Simulation summary

compound	system	theory	remark	result
Si₃₆F₈O₆₈ model of FSG (SiOF) containing 7 atom % F	one triplet O2 molecule	rev-vdW-DF2 on r2SCAN+rVV10 geometries	not checked against measurements; the glass is a bond-switching model; the search can miss sites where the gas takes an electron or reacts; in some cells the top is approximate, as no saddle converged	energy barrier for permeation from the gas phase to the highest saddle point on the most favourable path through the glass, median across 5 simulation cells 0.42 eV; median diffusion activation energy E_D (5 cells, maximum along the most favourable pathway through the glass, measured from the most stable site) 0.69 eV
amorphous SiO2 of low density	one HCl molecule, at one cell's bottleneck, in a ring of 9 Si and 9 O atoms, centred 2.44 Å from the nearest atom of the undisturbed glass, closest contact H to O 1.67 Å	PBE0-D3(BJ) on r2SCAN+rVV10 geometries	not checked against measurements; the glass is a bond-switching model; the top is approximate, as no saddle converged	E_a for permeation (highest transition state on the easiest route through the glass vs. the free gas) -0.06 eV; diffusion barrier (highest point on the lowest-barrier path through the glass, relative to the lowest-energy site) 0.35 eV
organosilicate glass (SiCOH) with two methyl groups to three Si (modelled as Si27C18O45H54)	one CH4 molecule, at one cell's bottleneck, centred 1.98 Å from the nearest atom of the undisturbed glass, closest contact H to H 2.02 Å	r2SCAN+rVV10	not checked against measurements; the glass is a bond-switching model; one of the path's saddles is unconfirmed, so the barrier may be too low	E_a for permeation (highest transition state on the easiest route through the glass vs. the free gas) 0.00 eV; diffusion barrier (highest point on the lowest-barrier path through the glass, relative to the lowest-energy site) 0.24 eV; zero-point energy correction to the permeation barrier 0.06 eV
hydrogenated amorphous silicon carbide (a-SiC:H, 42 at.% H, Si₄₀C₄₄H₆₀ cell)	one HCl molecule, diffusion bottleneck in a single cell, Si9C9 ring, centred 1.59 Å from the closest atom of the pristine glass, closest contact H···H at 1.17 Å	rev-vdW-DF2 on r2SCAN+rVV10 geometries	not checked against measurements; the glass is a bond-switching model; for the intact gas, which may also react with the glass; a lower path may be missing	E_a for permeation (highest transition state on the easiest route through the glass vs. the free gas) 2.67 eV; diffusion barrier (highest point on the lowest-barrier path through the glass, relative to the lowest-energy site) 2.85 eV
amorphous C₉₆H₅₄ (a-C:H, [H] = 36 at.%)	one Ne atom	r2SCAN on r2SCAN+rVV10 geometries	not checked against measurements; the glass is a bond-switching model	energy barrier for permeation from the gas phase to the highest saddle point on the most favourable path through the glass, median across 5 simulation cells 0.89 eV; median diffusion activation energy E_D (5 cells, maximum along the most favourable pathway through the glass, measured from the most stable site) 0.85 eV
hydrogenated amorphous silicon carbonitride (SiCN:H) with 21% H (modelled as Si46N32C26H28)	one Ne atom, at one cell's bottleneck, in a ring of 8 Si, 4 C and 4 N atoms, centred 1.64 Å from the nearest atom of the undisturbed glass, closest contact Ne to H 1.97 Å	r2SCAN+rVV10	not checked against measurements; the glass is a bond-switching model; the top is approximate, as no saddle converged	E_a for permeation (highest transition state on the easiest route through the glass vs. the free gas) 0.71 eV; diffusion barrier (highest point on the lowest-barrier path through the glass, relative to the lowest-energy site) 0.88 eV; zero-point energy correction to the permeation barrier 0.03 eV
amorphous Si4O5N2	one H2 molecule	PBE0-D3(BJ) on r2SCAN+rVV10 geometries	not checked against measurements; a learned potential made the glass; in some cells the top is approximate, as no saddle converged	energy barrier for permeation from the gas phase to the highest saddle point on the most favourable path through the glass, median across 5 simulation cells 0.55 eV; median diffusion activation energy E_D (5 cells, maximum along the most favourable pathway through the glass, measured from the most stable site) 0.71 eV
HfO₂ (amorphous)	one H2 molecule, in the ring of 4 Hf and 4 O forming one cell's limiting constriction, whose centre lies 1.8 Å from the nearest atom of the undistorted network, shortest contact 1.74 Å for H···O	rev-vdW-DF2 on r2SCAN+rVV10 geometries	not checked against measurements; a learned potential made the glass; for the intact gas, which may also react with the glass	E_a for permeation (highest transition state on the easiest route through the glass vs. the free gas) 1.68 eV; diffusion barrier (highest point on the lowest-barrier path through the glass, relative to the lowest-energy site) 1.65 eV
amorphous SiBCN containing 8 atomic percent hydrogen (modeled as Si₂₈B₂₄N₅₄C₈H₁₀)	one NH3 molecule	PBE0-D3(BJ) on r2SCAN+rVV10 geometries	not checked against measurements; the glass is a bond-switching model; for the intact gas, which may also react with the glass; in some cells the gas only turns or shifts at the saddle, or the barrier is only a lower bound for its path, or a lower path may be missing, or counted from a lower form of the glass	energy barrier for permeation from the gas phase to the highest saddle point on the most favourable path through the glass, median across 5 simulation cells 0.51 eV; median diffusion activation energy E_D (5 cells, maximum along the most favourable pathway through the glass, measured from the most stable site) 2.71 eV
silicon-rich hydrogenated amorphous silicon nitride (SiN:H) with 13% H (modelled as Si52N56H16)	one H2O molecule, at one cell's bottleneck, in a ring of 8 Si and 6 N atoms, centred 1.73 Å from the nearest atom of the undisturbed glass, closest contact H to H 1.19 Å	PBE0-D3(BJ) on r2SCAN+rVV10 geometries	not checked against measurements; the glass is a bond-switching model; for the intact gas, which may also react with the glass	E_a for permeation (highest transition state on the easiest route through the glass vs. the free gas) 4.18 eV; diffusion barrier (highest point on the lowest-barrier path through the glass, relative to the lowest-energy site) 4.75 eV
amorphous SiO₂ with one OH group per six Si atoms (Si₃₆O₇₅H₆ model)	one HCl molecule	r2SCAN on r2SCAN+rVV10 geometries	not checked against measurements; the glass is a bond-switching model; in some cells the top is approximate, as no saddle converged, or a lower path may be missing	energy barrier for permeation from the gas phase to the highest saddle point on the most favourable path through the glass, median across 5 simulation cells 1.00 eV; median diffusion activation energy E_D (5 cells, maximum along the most favourable pathway through the glass, measured from the most stable site) 1.19 eV
TiO₂ (amorphous)	one Ne atom, in the ring of 5 Ti and 5 O forming one cell's limiting constriction, whose centre lies 1.79 Å from the nearest atom of the undistorted network, shortest contact 2.18 Å for Ne···O	r2SCAN on r2SCAN+rVV10 geometries	not checked against measurements; a learned potential made the glass	E_a for permeation (highest transition state on the easiest route through the glass vs. the free gas) 2.07 eV; diffusion barrier (highest point on the lowest-barrier path through the glass, relative to the lowest-energy site) 1.71 eV
amorphous silicon oxycarbide with 9% C and no H (modelled as Si42C10O64)	one H2 molecule, at one cell's bottleneck, in a ring of 6 Si, 1 C and 5 O atoms, centred 1.72 Å from the nearest atom of the undisturbed glass, closest contact H to O 2.18 Å	rev-vdW-DF2 on r2SCAN+rVV10 geometries	not checked against measurements; the glass is a bond-switching model	E_a for permeation (highest transition state on the easiest route through the glass vs. the free gas) 1.07 eV; diffusion barrier (highest point on the lowest-barrier path through the glass, relative to the lowest-energy site) 1.21 eV
Si₃₂C₁₆O₄₈H₃₂ model of organosilicate glass (SiCOH) in which one bridge in four is CH₂	one HCl molecule, bottleneck of one cell, d(center–nearest atom) = 2.03 Å in the unperturbed host, guest–host d_min = 1.89 Å for H···O	PBE0-D3(BJ) on r2SCAN+rVV10 geometries	not checked against measurements; the glass is a bond-switching model; what the saddle joins is unconfirmed; the barrier is only a lower bound for its path	E_a for permeation (highest transition state on the easiest route through the glass vs. the free gas) 0.27 eV; diffusion barrier (highest point on the lowest-barrier path through the glass, relative to the lowest-energy site) 0.77 eV
Si₃N₄ (amorphous)	one He atom, bottleneck in one glass cell, ring composition 4 Si + 4 N, center-to-nearest-atom distance 1.62 Å in the unperturbed host, shortest contact r(He···Si) = 1.78 Å	rev-vdW-DF2 on r2SCAN+rVV10 geometries	not checked against measurements; a learned potential made the glass	E_a for permeation (highest transition state on the easiest route through the glass vs. the free gas) 2.39 eV; diffusion barrier (highest point on the lowest-barrier path through the glass, relative to the lowest-energy site) 2.07 eV
OSG (SiCOH) with one methyl group per three Si atoms (modeled as Si₃₀C₁₀O₅₅H₃₀)	one CO2 molecule	r2SCAN on r2SCAN+rVV10 geometries	not checked against measurements; the glass is a bond-switching model; in some cells one of the path's saddles is unconfirmed, so the barrier may be too low	energy barrier for permeation from the gas phase to the highest saddle point on the most favourable path through the glass, median across 5 simulation cells 0.54 eV; median diffusion activation energy E_D (5 cells, maximum along the most favourable pathway through the glass, measured from the most stable site) 0.70 eV
a-SiCN:H with 39 at.% H (modeled as Si₃₆N₂₂C₂₈H₅₄)	one Kr atom, bottleneck of one cell, d(center–nearest atom) = 1.34 Å in the unperturbed host, guest–host d_min = 2.40 Å for Kr···H	r2SCAN+rVV10	not checked against measurements; the glass is a bond-switching model	E_a for permeation (highest transition state on the easiest route through the glass vs. the free gas) 2.25 eV; diffusion barrier (highest point on the lowest-barrier path through the glass, relative to the lowest-energy site) 2.58 eV; zero-point energy correction to the permeation barrier 0.02 eV
phosphosilicate glass with one P to eight Si (modelled as Si32P4O74)	one NO molecule, at one cell's bottleneck, in a ring of 7 Si, 2 P and 9 O atoms, centred 1.5 Å from the nearest atom of the undisturbed glass, closest contact N to O 2.16 Å	PBE0-D3(BJ) on r2SCAN+rVV10 geometries	not checked against measurements; the glass is a bond-switching model; the search can miss sites where the gas takes an electron or reacts	E_a for permeation (highest transition state on the easiest route through the glass vs. the free gas) 1.01 eV; diffusion barrier (highest point on the lowest-barrier path through the glass, relative to the lowest-energy site) 1.24 eV
ZrO₂ (amorphous)	one N2 molecule, in the ring of 5 Zr and 5 O forming one cell's limiting constriction, whose centre lies 1.2 Å from the nearest atom of the undistorted network, shortest contact 2.21 Å for N···O	PBE0-D3(BJ) on r2SCAN+rVV10 geometries	not checked against measurements; a learned potential made the glass; bonds of the glass change; for the intact gas, which may also react with the glass	E_a for permeation (highest transition state on the easiest route through the glass vs. the free gas) 5.17 eV; diffusion barrier (highest point on the lowest-barrier path through the glass, relative to the lowest-energy site) 4.22 eV
amorphous SiOCN containing 11 atomic percent hydrogen (modeled as Si₄₀O₄₀N₁₈C₁₀H₁₄)	one He atom	r2SCAN+rVV10	not checked against measurements; the glass is a bond-switching model	energy barrier for permeation from the gas phase to the highest saddle point on the most favourable path through the glass, median across 5 simulation cells 0.22 eV; ZPE-corrected E_a for permeation (energy maximum on the lowest-barrier route through the amorphous solid, relative to the free gaseous permeant, median of 5 cells) 0.26 eV; median diffusion activation energy E_D (5 cells, maximum along the most favourable pathway through the glass, measured from the most stable site) 0.26 eV; median ZPE-corrected diffusion barrier over 5 cells, from the most stable site to the highest point of the easiest path through the amorphous network 0.29 eV
Ga₂O₃ (amorphous)	one H2 molecule, in the ring of 4 Ga and 4 O forming one cell's limiting constriction, whose centre lies 1.56 Å from the nearest atom of the undistorted network, shortest contact 1.94 Å for H···O	rev-vdW-DF2 on r2SCAN+rVV10 geometries	not checked against measurements; a learned potential made the glass; for the intact gas, which may also react with the glass	E_a for permeation (highest transition state on the easiest route through the glass vs. the free gas) 1.83 eV; diffusion barrier (highest point on the lowest-barrier path through the glass, relative to the lowest-energy site) 1.70 eV
Al₂SiO₅ (amorphous)	one H2 molecule, closest guest–host pair H···O at 1.94 Å, in one cell's bottleneck, bounded by a ring of 4 Al, 4 Si and 8 O and centred 1.62 Å from the nearest atom of the glass without the guest	rev-vdW-DF2 on r2SCAN+rVV10 geometries	not checked against measurements; a learned potential made the glass	E_a for permeation (highest transition state on the easiest route through the glass vs. the free gas) 1.34 eV; diffusion barrier (highest point on the lowest-barrier path through the glass, relative to the lowest-energy site) 1.44 eV
hydrogenated amorphous silicon, with 10% H (modelled as H12Si108)	one NO molecule, at one cell's bottleneck, centred 1.35 Å from the nearest atom of the undisturbed glass, closest contact O to H 2.09 Å	r2SCAN on r2SCAN+rVV10 geometries	not checked against measurements; a learned potential made the glass; the search can miss sites where the gas takes an electron or reacts; for the intact gas, which may also react with the glass; the gas reacts beyond the saddle	E_a for permeation (highest transition state on the easiest route through the glass vs. the free gas) 1.45 eV; diffusion barrier (highest point on the lowest-barrier path through the glass, relative to the lowest-energy site) 1.34 eV
Si₂N₂O (amorphous)	one H2O molecule, bottleneck of one cell, d(center–nearest atom) = 1.94 Å in the unperturbed host, guest–host d_min = 1.62 Å for H···O	r2SCAN+rVV10	not checked against measurements; a learned potential made the glass; for the intact gas, which may also react with the glass; the gas reacts beyond the saddle	E_a for permeation (highest transition state on the easiest route through the glass vs. the free gas) 2.29 eV; diffusion barrier (highest point on the lowest-barrier path through the glass, relative to the lowest-energy site) 3.02 eV; zero-point energy correction to the permeation barrier 0.15 eV